First-principles data

We ran HSE06-D3(BJ)//r2SCAN+rVV10 on the etch step (*O)3Ge(OH) + HCl(g) → (*O)3GeCl + H2O(g) (HCl replacing OH; Ge in place of the reacting Si atom) on α-cristobalite SiO₂(101) at a single-silanol coverage of 4.9 groups/nm² (simulation box with 1.63 nm² in-plane area) (remark: r2SCAN+rVV10 missed its lab check on barriers) and found that its activation energy from the adsorbed state is 0.57 eV, its transition state energy E_TS referenced to the free reactants is 0.17 eV and its energy barrier for the back reaction from the adsorbed product complex is 0.71 eV.
We ran DFT (r2SCAN) on an extra Cu atom in amorphous Al2SiO5 (charge +2, mean over cells' lowest sites) (remark: this method missed its lab check; a learned potential made the glass) and found that its nearest-neighbour distance from Cu is 1.90 Å.
When the gas-phase dissociative electron attachment e⁻ + ZnMe(nBu) → Zn(nBu)⁻ + CH3 is calculated with CCSD(T)//ωB97X-D3(BJ) (remark: not checked against measurements), the thermochemical onset at 0 K is 2.33 eV.
When the reaction TiBr4(g) + 13/2 [Al(CH3)2Cl]2(g) + 13/2 H2(g) → Al3Ti(s) + 26/3 Al(CH3)3(g) + 4/3 AlBr3(g) + 13 HCl(g) is calculated with ωB97M-V with measured sublimation enthalpies and rev-vdW-DF2's formation energy of the solid (remark: this method missed its lab check), the reaction enthalpy at 298 K is 22.67 eV.
We ran PBE0-D3(BJ) on gaseous [GaCl2Br]2 and found that its permanent dipole moment is 0.02 D, its HOMO energy level is -8.97 eV, its calculated ΔE_HOMO-LUMO is 6.73 eV, its zero-point vibrational correction is 21.1 kJ/mol, its S°(298 K) is 507 J/(mol K) and its harmonic wavenumber of the most intense infrared absorption is 307 cm-1.
When C_Ga in beta-Ga₂O₃ (space group C2/m, no. 12) (Wyckoff position 4i, 4-fold coordinated by O, average bond length 1.85 Å) is calculated with DFT (r2SCAN), the minimum C–O interatomic distance in charge state +1 is 1.27 Å and the off-center distance of the C dopant, charge state +1 is 0.54 Å.
When the aqueous cleavage of the Si-H bond of Si(AsH2)(SiH3)(OH)-H (a cluster model of silicon with arsenic) by F⁻ (associative attack at 1 molar etchant, with 3 more water molecules included explicitly) is calculated with B3LYP-D4/C-PCM (remark: this method missed its lab check), the Gibbs free energy increase at 25 °C between the two points that define the ωB97M-V barrier is 105.2 kJ/mol.
When Pnma Rh2Si(010) with 7.5 O atoms per nm², deposited at random and annealed (averaged over 2 independent structures, in-plane cell area 80 Å²) is calculated with DFT (r2SCAN), the mean Rh-O bond length between added atoms and substrate is 2.08 Å and the mean Si-O bond length between added atoms and substrate is 1.65 Å.
When bare m-HfO₂(001) + 8.5 HF(ads)/nm² in a rearranged geometry (periodic surface cell, 1.05 nm² in area) is calculated with r2SCAN+rVV10 (remark: a rebuilt layer, which a real surface needn't reach), the mean atoms-in-molecules (AIM) charge by Bader partitioning for added F with Hf coordination number 2 is -0.78 e and the mean bonded F-Hf interatomic distance, added F attached to 2 Hf is 2.131 Å.
We ran HSE06 + one-dimensional multiphonon theory on Re_Ga in InGaZnO₄ (space group P2/m, no. 10) (ordered cation arrangement, net magnetization 0 μB (q = +4), 1 μB (q = +3)) (remark: from an extrapolated curve; other routes probably dominate; such values missed their lab check badly, and real capture can be far faster) and found that its σ_n (direct multiphonon, 300 K, q = +4) is 1.2e-20 cm², its σ_n (direct multiphonon, 150 K, q = +4) is 1.1e-21 cm², its σ_n (direct multiphonon, 450 K, q = +4) is 1.2e-19 cm², its direct multiphonon rate coefficient for electron capture at T = 300 K into the defect with initial charge q = +4 is 2.9e-13 cm³/s and its E_a of the electron capture cross section around 300 K, defect initially in charge state +4 is 0.13 eV.
We ran DFT (r2SCAN) on an O atom (bonded to 1 In and 3 Ga at 1.91 to 2.25 Å) in amorphous In-Ga-Zn-O (In:Ga:Zn = 4:2:3) (melt-quench model no. 6, without defects) (remark: such values missed their lab check; a learned potential made the glass) and found that its nuclear quadrupole coupling constant C_Q of ¹⁷O is 2.50 MHz and its EFG asymmetry parameter η is 0.89.
We ran LDA on r2SCAN geometries on the intrinsic stacking fault on (111) in BN (space group F-43m) (under 2% compressive biaxial strain in the plane) (remark: not checked against measurements) and found that its fault energy per unit area is 132 mJ/m².
When gaseous Cu(acac)(PF3) (name: (acetylacetonato)(trifluorophosphine)copper) is calculated with ωB97M-V without VV10//ωB97X-D3(BJ) (remark: not checked against measurements), the rotationally averaged electronic polarisability in the static limit is 17.8 Å^3.
We ran DFT (r2SCAN) on Sc-doped layered hexagonal GaN (33.3% of cation sites, layers held flat) (Ga₃₂Sc₁₆N₄₈ SQS supercell, one configuration, coherent with wurtzite (0001) at -3% biaxial strain) (remark: not checked against measurements) and found that its a is 3.205 Å and its c lattice parameter is 5.700 Å.
When gaseous ReO2(OMe)⁺ (doublet, cation of: methoxodioxorhenium) is calculated with ωB97X-D3(BJ), the shortest Re–O bond length (central atom to ligand) is 1.662 Å, the longest Re(center)–O(ligand) distance is 1.773 Å, the smallest O–Re–O bond angle is 111 ° and the largest O–Re–O bond angle is 118 °.
We ran LAK on r2SCAN geometries on a Zn atom (bonded to 4 O; 2.79 Å from the defect) at interstitial H (charge +1; as a hydroxyl; nearest metals Zn at 2.3 Å, Zn at 2.4 Å, Zn at 2.5 Å, Zn at 2.6 Å and In at 2.7 Å) in amorphous In-Ga-Zn-O (In:Ga:Zn = 1:1:4) (remark: such values missed their lab check; a learned potential made the glass; the sign means little, as η is near 1) and found that its ⁶⁷Zn quadrupole coupling C_Q (eQV_zz/h) is 9.1 MHz.
When the reaction O-H* + SiH2I2 → O-SiH2I* + HI (first ligand exchange) on hydroxylated α-Al2O3(0001), with 15.3 bridging OH per nm² (1.37 nm² cell) is calculated with ωB97M-V//r2SCAN+rVV10 (remark: not checked against measurements), the adsorption energy before reaction (negative if bound) is -0.73 eV, the reaction energy with both reactants and products at infinite separation is -0.42 eV and the reaction energy ΔE, separated reactants → separated products, at the most favorable site found is -0.64 eV.
We ran DFT (r2SCAN) on fcc Ag symmetric tilt Σ5 (210)/[001] GB with Te solute (lowest-energy site, one solute atom per 0.75 nm²) and found that its distance from the Te solute to the nearest Ag atom is 2.90 Å, its Bader charge of the tellurium solute is -0.23 e and its V_Vor(Te solute) is 21.7 Å^3.
When an isolated pair of neutral Co and Pd atoms (lowest electronic state found, relative to the separate atoms) is calculated with scalar-relativistic MP2 (remark: not checked against measurements; less sure, as one determinant describes the pair poorly), the interatomic potential at 1.5 Å is 9.922 eV and the interatomic potential at 1.6 Å is 5.687 eV.
When wurtzite Al0.75Sc0.25N with Y on 16.7% of the cation sites ((0001) film at 0% biaxial strain, one quasi-random Al28Sc12Y8N48 cell, uniform polarization reversal through the layered hexagonal structure) is calculated with r2SCAN+rVV10, the half of the polarisation reversal 2P_s along the c-axis is 100.0 μC cm⁻², the average relative displacement of anions and cations on polarization reversal is 1.016 Å and the effective charge per anion over the polarization reversal path is -3.02 e.
When the formation of the AlH(SiH₃)⁺/H⁻ ion pair in electron collisions with free AlH₂(SiH₃) molecules is calculated with r2SCAN-D4//ωB97X-D3(BJ) (remark: not checked against measurements), the thermochemical onset at 0 K is 9.44 eV.
When Zn_Si-Naᵢ in Si (most favourable atomic arrangement for each defect charge) is calculated with DD-r2SCAN, the charge-state transition level (0/-) referenced to the VBM is 0.29 eV, the pressure coefficient of ε(0/-1) − E_V is -7 meV/GPa and the d[E_C − ε(0/-1)]/dP is -10 meV/GPa.
When a B atom (in B2H6; bonded to 3 H, and to O of the surface) of reacted B2H6 (rearranged) on bare monoclinic ZrO2(-111) (coverage 0.75 per nm²) is calculated with PBEsol ΔSCF on r2SCAN+rVV10 geometries (remark: its lab check passed, but had no case like this; other products may be lower), the binding energy E_b of the boron 1s level with respect to the vacuum level of the surface without adsorbates (calibrated to one measured line) is 195.58 eV.
When oxygen atom at a regular site near the amorphous SiO₂/amorphous InGaZnO₄ interface (2.2 Å into the amorphous InGaZnO4 from interface 1, total charge +1, reaction: O-H → H on another O, sought towards the channel's middle) is calculated with r2SCAN + harmonic transition-state theory (remark: one path at one site in one model; only H's modes are counted; no tunnelling; not checked against measurements), the k_f,H/k_f,D at 125 °C is 3.8 and the k_f,H/k_f,D at 400 °C is 2.4.
We ran rev-vdW-DF2//r2SCAN+rVV10 on an inhibitor layer of pyrrole (bound by pyrrole → C4H4N* + ½ H2) on clean W(110) (1.48 nm² of surface per supercell) (remark: r2SCAN+rVV10 missed its lab check on layers' densities and losses; the full layer is unfavourable at 200 °C and 100 Pa) and found that its incremental reaction energy per molecule from 4 to 4.7 molecules per nm² is -0.21 eV and its incremental reaction energy per molecule from 4.7 to 5.4 molecules per nm² is 1.00 eV.
We ran DFT (r2SCAN) on InAs (F-43m) with Si on 6.25% of the In sites (1.1×10²¹ cm⁻³) (periodic array of neutral dopants, at the undoped r2SCAN+rVV10 lattice, no spin-orbit coupling) (remark: the same calculation in HSE06 missed its lab check) and found that its calculated bandgap shift upon doping, measured between the host-like band edges is -0.098 eV.
When NH₂NH(ads) on Ru(0001) precovered with cyclopentadienyl (Cp) groups at 1.9 per nm² (slab area 1.59 × 10⁻¹⁴ cm² per cell) is calculated with rev-vdW-DF2, the minimum bond length from adsorbed-species nitrogen to surface ruthenium is 2.14 Å, the N-H bond length of the adsorbed species is 1.03 Å and the internal N-N bond length of the adsorbate is 1.45 Å.
When the reaction Si-O + H2O → Si-OH + H-O of one molecule with one Si-O bond in amorphous Si₄₄O₆₆ (SiOₓ, x = 1.5) (for one representative 1.6 Å Si–O bond, attacked Si coordinated by 4 O, leaving O by 2 Si, Si–O–Si angle 156°) is calculated with r2SCAN+rVV10 (remark: the glass is a bond-switching model), the ZPE correction to the energy of the reactant complex (relative to the isolated molecule and pristine glass) is 0.14 eV.
When the reaction CH3NC(CH3)NCH* → CH3NC(CH3)NC* + H* on Al/Ni-terminated NiAl(110) is calculated with harmonic transition-state theory on rev-vdW-DF2 (remark: this method missed its lab check on barriers), the lg(k_fwd/s⁻¹) at 200 °C is 4.7, the lg(k_fwd/s⁻¹) at 300 °C is 6.2, the lg(k_fwd/s⁻¹) at 400 °C is 7.3 and the log10(k_rev/s⁻¹) at 300 °C, per site at unit coverages is 6.8.
We ran rev-vdW-DF2 on the reaction of adsorbed Si₃H₈ with adsorbed Cl to form adsorbed SiH₃SiH₂SiH₂ and adsorbed HCl on the Si-terminated (101̄2) facet of NbSi₂ (remark: a lower path, on which other bonds change too, may exist) and found that its d(Si–H) at the transition state for the bond being cleaved is 2.34 Å, its TS H···Cl distance (bond formation) is 1.60 Å, its absolute value of the transition-state imaginary frequency, frozen slab is 870 cm-1, its net QTAIM charge on the adsorbate in the transition state is -0.81 e and its zero-point energy contribution to the forward activation barrier is -0.06 eV.
When the aqueous cleavage of the Al-O bond of [Al(OH)3-OSi(OH)3]⁻ (a cluster model of a silicate of Al) by water (+3 explicit H2O, pure H2O, hydrolysis) is calculated with ωB97M-V/SMD//B3LYP-D4 (remark: this method missed its lab check; the change with temperature is unreliable; the metal has fewer neighbors than in many solids, so may react far more easily than its film; the metal may hold too few waters; ωB97M-V's barriers on metals are below measured ones; forms with a further bridge, which can be much lower, were left out), the largest free energy barrier at 80 °C measured from the reactants or any preceding minimum is 84.4 kJ/mol, the log10(k_Eyring/s⁻¹) per bond at 80 °C in pure water is 0.4, the largest free energy barrier at 160 °C measured from the reactants or any preceding minimum is 101.3 kJ/mol and the log10(k_Eyring/s⁻¹) per bond at 160 °C in pure water is 0.7.
When NbPt₃ (space group P2₁/m, no. 11) (r2SCAN-relaxed structure, a < b < c) is calculated with PBEsol + Boltzmann transport with a constant mean free path (remark: not checked against measurements), the three-axis average of the transverse orbital MR at a field-mean free path product of 100 T nm is 1.8 %, the three-axis average of the transverse orbital MR at a field-mean free path product of 1000 T nm is 56 %, the three-axis-averaged longitudinal orbital magnetoresistance at Bλ = 100 T·nm is 0.86 % and the three-axis-averaged longitudinal orbital magnetoresistance at Bλ = 1000 T·nm is 20 %.